transition-state theory on rev-vdW-DF2//r2SCAN+rVV10 gives the reaction PCl3 → PCl2* + Cl* (opening one of the surface's Si-Si bonds) on silicon (100) surface, 2×1 dimer reconstruction, with one hydrogen atom on each dimer atom (1.18 nm² cell, gas at 10 Pa) (remark: this method missed its lab check on sticking probabilities; with estimated vibrations) a log10 of the rate constant of the reaction from the adsorbed state in s⁻¹ (250 °C) of -2.4. LAK on r2SCAN geometries gives an O atom (bonded to 1 In and 2 Ga at 1.84 to 2.21 Å) in amorphous In-Ga oxide (In:Ga = 1:2) (defect-free, quenched sample 2) (remark: such values missed their lab check; a learned potential made the glass) a quadrupole coupling C_Q of ¹⁷O of -2.78 MHz.